Computed values

Calculations on YAg3Sb2 (yttrium silver antimonide) (space group P-3m1) with PBEsol+SOC yield an average DOS within approximately ±0.2 eV of the Fermi level of 0.119 states/eV per atom. With r2SCAN+SOC, we obtain for intermetallic Ta5W2 (space group C2/m) (-1.5% biaxial strain in the (001) plane) an average DOS within approximately ±0.2 eV of the Fermi level of 0.885 states/eV per atom. With r2SCAN, we obtain for intermetallic Pt5Cu (space group P4/mmm) an average DOS within approximately ±0.2 eV of the Fermi level of 1.482 states/eV per atom and a relative energy E_rel (reference: Cmmm structure) of 47.87 meV atom⁻¹. Calculations on TiPt2SSe5 (space group P3m1) (+3% biaxial strain in the (0001) plane) with r2SCAN+D3(BJ) yield an average DOS within approximately ±0.2 eV of the Fermi level of 0.212 states/eV per atom, an energy relative to the unstrained structure of 18.75 meV atom⁻¹ and an average in-plane stress (σ_xx + σ_yy)/2 (tensile > 0) of 4.715 GPa. With PBEsol, we obtain for NbS (niobium sulfide) (space group P-6m2) (+2.25% biaxial strain in the (0001) plane) an average DOS within approximately ±0.2 eV of the Fermi level of 0.633 states/eV per atom, a mean Fermi velocity ⟨v_F⟩ of 5.474 10⁵ m/s, an energy relative to the unstrained structure of 14.81 meV atom⁻¹ and an average in-plane stress (σ_xx + σ_yy)/2 (tensile > 0) of 6.740 GPa. With optB86b-vdW, we obtain for V3PtB4 (vanadium platinum boride) (space group Pmmm) an average DOS within approximately ±0.2 eV of the Fermi level of 0.817 states/eV per atom. Calculations on intermetallic Y3Zn2Ga (space group P-3m1) with r2SCAN+SOC yield an average DOS within approximately ±0.2 eV of the Fermi level of 0.729 states/eV per atom. With OFR2, we obtain for intermetallic Co2MnAl4 (space group I4mm) (remark: not the ground state; doubtful) an average DOS within approximately ±0.2 eV of the Fermi level of 0.649 states/eV per atom. Calculations on intermetallic Ir3Pt4 (space group Imm2) (on the lattice of Ir3Co4) with HSE06 yield an average DOS within approximately ±0.2 eV of the Fermi level of 0.815 states/eV per atom. With r2SCAN, we obtain for BiTe (bismuth telluride) (space group Fm-3m) an average DOS within approximately ±0.2 eV of the Fermi level of 0.774 states/eV per atom, an elastic modulus C11 of 111.5 GPa, an elastic modulus C12 of 21.75 GPa and an elastic modulus C44 of 0.23 GPa. Calculations on intermetallic TaCo5Zn4 (space group P4/mmm) with PBEsol yield an average DOS within approximately ±0.2 eV of the Fermi level of 0.971 states/eV per atom, a spin polarization around the Fermi energy of -41.81 % and a largest on-site spin moment of 0.767 Bohr magnetons. Calculations on Mn6RuPd (space group Pm-3) with LDA (remark: not the ground state) yield an average DOS within approximately ±0.2 eV of the Fermi level of 1.893 states/eV per atom, a spin polarization around the Fermi energy of 42.87 % and a largest on-site spin moment of 2.240 Bohr magnetons. With HSE06, we obtain for intermetallic La3Mg4Lu (space group P4/mmm) (+2.25% biaxial strain in the (001) plane) an average DOS within approximately ±0.2 eV of the Fermi level of 0.974 states/eV per atom, an energy relative to the unstrained structure of 3.705 meV atom⁻¹ and an average in-plane stress (σ_xx + σ_yy)/2 (tensile > 0) of 0.684 GPa. Calculations on intermetallic SrLaGa8 (space group C2/m) with r2SCAN yield an average DOS within approximately ±0.2 eV of the Fermi level of 0.262 states/eV per atom. Calculations on MnRhCoGe (manganese rhodium cobalt germanide) (space group F-43m) (+1% uniaxial strain along [111]) with v2-sregTM yield an average DOS within approximately ±0.2 eV of the Fermi level of 0.258 states/eV per atom, a mean Fermi velocity ⟨v_F⟩ of 6.352 10⁵ m/s, a spin polarization around the Fermi energy of 94.49 % and a largest on-site spin moment of 3.356 Bohr magnetons. With PBEsol, we obtain for Ru2Ge (space group P63/mmc) an average DOS within approximately ±0.2 eV of the Fermi level of 1.334 states/eV per atom, a spin polarization around the Fermi energy of -34.65 % and a largest on-site spin moment of 0.577 Bohr magnetons. Calculations on CdTa2Mo (space group P4/mmm) (on the lattice of CdZr2Mo) with vdW-DF-C09 yield an average DOS within approximately ±0.2 eV of the Fermi level of 0.488 states/eV per atom. Calculations on SnTaMoS6 (tin tantalum molybdenum sulfide) (space group P3m1) (at 4.5 GPa) with HSE06 yield an average DOS within approximately ±0.2 eV of the Fermi level of 0.205 states/eV per atom. Calculations on Ca3LaTe4 (calcium lanthanum telluride) (space group Cmmm) with r2SCAN yield an average DOS within approximately ±0.2 eV of the Fermi level of 0.311 states/eV per atom. With LAK, we obtain for LiAu2F6 (space group P321) (on the lattice of LiCu2F6) an average DOS within approximately ±0.2 eV of the Fermi level of 0.379 states/eV per atom. With optPBE-vdW, we obtain for Hf2CrN (hafnium chromium nitride) (space group P63/mmc) (remark: not the ground state) an average DOS within approximately ±0.2 eV of the Fermi level of 0.643 states/eV per atom, a spin polarization around the Fermi energy of 7.93 % and a largest on-site spin moment of 2.314 Bohr magnetons. Calculations on MnB4 (manganese boride) (space group Pnnm) with r2SCAN yield an average DOS within approximately ±0.2 eV of the Fermi level of 0.117 states/eV per atom, a spin polarization around the Fermi energy of -2.05 % and a largest on-site spin moment of 0.739 Bohr magnetons. Calculations on intermetallic Zn3Al4Ga (space group R-3m) with vdW-DF3-opt2 yield an average DOS within approximately ±0.2 eV of the Fermi level of 0.345 states/eV per atom. With r2SCAN-L, we obtain for intermetallic Ta3Rh3Cu4 (space group P3m1) an average DOS within approximately ±0.2 eV of the Fermi level of 1.055 states/eV per atom.